[r2SCAN] rock-salt HfC in Fm-3m, #225, (100) slab (remark: on (100), nearest to C and Hf): energy of dissociatively adsorbed CH4 with adjacent fragments, using the r²SCAN functional = 0.77 eV
[r2SCAN] ZnIrMo3 in Cmmm, #65, (100) slab (remark: on (100), nearest to Ir): energy of dissociatively adsorbed CH4 with adjacent fragments, using the r²SCAN functional = 0.42 eV
[r2SCAN] Ca6ZrO8 in Cmc21, (130) surface (remark: on (130), C next to Zr, H to O): energy of dissociatively adsorbed CH4 with adjacent fragments, using the r²SCAN functional = 0.36 eV
[r2SCAN] GaCoSc2 in Amm2, #38, (001) slab (remark: on the second side of (001), next to Co and Sc): energy of dissociatively adsorbed CH4 with adjacent fragments, using the r²SCAN functional = -1.26 eV
[r2SCAN] Ga6ZnON6 in P6_3, #173, (10-10) slab (remark: on the first side of (10−10), C next to Ga, H to N): energy of dissociatively adsorbed CH4 with adjacent fragments, using the r²SCAN functional = -1.14 eV
[r2SCAN] ZnIr2B2 in I4/mmm, #139, (103) slab (remark: on (103), C next to B and Ir, H to Ir): energy of dissociatively adsorbed CH4 with adjacent fragments, using the r²SCAN functional = -0.06 eV
[r2SCAN] Ir2SnTe2Se in P2_1, #4, (001) slab (remark: on (001), C next to Ir, H to Ir and Sn): energy of dissociatively adsorbed CH4 with adjacent fragments, using the r²SCAN functional = 0.11 eV
[r2SCAN] ZrSr6O8 in Fm-3m, #225, (111) slab (remark: on (111), C next to Sr, H to O): energy of dissociatively adsorbed CH4 with adjacent fragments, using the r²SCAN functional = -0.30 eV
[r2SCAN] Cu3IrMg2 in R-3m, #166, (0001) slab (remark: on the Mg side of (0001), C next to Ir and Mg, H to Ir): energy of dissociatively adsorbed CH4 with adjacent fragments, using the r²SCAN functional = -0.30 eV
[r2SCAN] AlZnLa3O7 in P6_3, #173, (11-20) slab (remark: on (11−20), C next to La, H to O): energy of dissociatively adsorbed CH4 with adjacent fragments, using the r²SCAN functional = 0.65 eV
[r2SCAN] ZnCu2SiTeSe3 in Cm, #8, (010) slab (remark: on (010), C next to Cu, H to Cu and Zn): energy of dissociatively adsorbed CH4 with adjacent fragments, using the r²SCAN functional = 1.21 eV
[r2SCAN] Cu3AsSe2S2 in C2, #5, (101) slab (remark: on (101), C next to Cu, H to Se): energy of dissociatively adsorbed CH4 with adjacent fragments, using the r²SCAN functional = 1.48 eV
[r2SCAN] ScIrTe in F-43m, (110) surface (remark: on (110), C next to Ir, H to Ir and Sc): energy of dissociatively adsorbed CH4 with adjacent fragments, using the r²SCAN functional = -0.36 eV
[r2SCAN] IrNbTa in Cmmm, #65, (001) slab (remark: on the Nb6Ir5 side of (001), C next to Nb, H to Nb and Ta): energy of dissociatively adsorbed CH4 with adjacent fragments, using the r²SCAN functional = -1.41 eV
[r2SCAN] AlBeSm3O7 in P6_3, #173, (11-20) slab (remark: on (11−20), C next to Sm, H to O): energy of dissociatively adsorbed CH4 with adjacent fragments, using the r²SCAN functional = 0.51 eV
[r2SCAN] B20 CoSi, (100) slab (remark: on (100), nearest to Co): energy of dissociatively adsorbed CH4 with adjacent fragments, using the r²SCAN functional = 0.41 eV